{"formula": "SiO2 (amorphous, 4.1 surface OH per nm²)", "case": "F atom (bonded to Si of the surface) of reacted F2 (split into F (on Si) and FHO (with OH from the slab, with no bond to the surface)), adsorbate coverage of 0.69 per nm²", "xc": "r2SCAN ΔSCF on r2SCAN+rVV10 geometries", "remark": "its lab check passed, but had no case like this; one small patch, and a learned potential made the glass; the surface is metastable, as it has a lower form; other products may be lower", "F 1s core-level binding energy (CLBE, from the surface's pre-adsorption vacuum level, aligned to one measured peak) [eV]": 692.44}
{"formula": "tetragonal zirconia", "case": "interstitial Ag (Ag_i)", "xc": "r2SCAN", "Q_Bader(Ag), q = +2 [e]": 0.83, "Q_Bader(Ag), q = +1 [e]": 0.59, "Q_Bader(Ag), q = -1 [e]": -0.12}
{"formula": "a-In–Ga–Zn–O with cation ratio In:Ga:Zn = 3:1:2", "case": "O atom (bonded to 1 In, 1 Ga and 1 Zn at 1.84 to 2.25 Å), quenched sample no. 5, free of defects", "xc": "r2SCAN with semicore states", "remark": "such values missed their lab check; a learned potential made the glass; the sign means little, as η is near 1", "electric quadrupole coupling constant C_Q of the O-17 nucleus [MHz]": -3.48}
{"formula": "gaseous ScHCl2", "case": "name: dichlorohydridoscandium", "xc": "binary-encounter-Bethe (BEB) theory on Hartree-Fock orbitals with an ωB97M-V threshold", "remark": "not checked against measurements; Hartree-Fock's electronic state may differ from DFT's", "⟨σ_ion v⟩ for Maxwellian electrons at kT_e = 2 eV [m³/s]": 1.9e-16, "⟨σ_ion v⟩ for Maxwellian electrons at kT_e = 3 eV [m³/s]": 1.9e-15, "⟨σ_ion v⟩ for Maxwellian electrons at kT_e = 5 eV [m³/s]": 1.4e-14, "⟨σ_ion v⟩ for Maxwellian electrons at kT_e = 10 eV [m³/s]": 7.3e-14}
{"formula": "BO(a) → B(a) + O(a) dissociation step on the Si-terminated TaSi2(10-12) facet", "xc": "harmonic transition-state theory on optB88-vdW//rev-vdW-DF2", "remark": "the same calculation in rev-vdW-DF2 missed its lab check on barriers; the surface itself rearranges", "log10 of the backward rate constant in site⁻¹ s⁻¹ at 300 °C and unit coverages": 0.6}
{"formula": "low-density non-crystalline InGaZnO4 (mass density 4.75 g/cm³)", "case": "O atom (bonded to 1 In and 2 Ga at 1.84 to 2.32 Å), quenched sample no. 4, free of defects", "xc": "r2SCAN", "remark": "such values missed their lab check; a learned potential made the glass", "electric quadrupole coupling constant C_Q of the O-17 nucleus [MHz]": 4.19, "quadrupolar asymmetry parameter η_Q": 0.07}
{"formula": "surface decomposition of SiH3Cl* to SiH3* + Cl* on the Si termination of CoSi2(111)", "xc": "RPBE//rev-vdW-DF2", "TS energy vs. gas-phase reactant [eV]": 1.14}
{"formula": "C/O co-substituted wurtzite-type Al0.75Sc0.25N with anion fractions x_C = 2.08% and x_O = 2.08%", "case": "zero stress, one Al36Sc12CN46O special quasirandom structure (SQS), single-domain", "xc": "PBEsol", "remark": "the same calculation in r2SCAN+rVV10 missed its lab check", "d33 [pm/V]": 20.1, "d31 [pm/V]": -7.2, "d15 [pm/V]": -2.7, "piezoelectric strain coefficient d33,f of a laterally clamped film, along c [pm/V]": 11.69}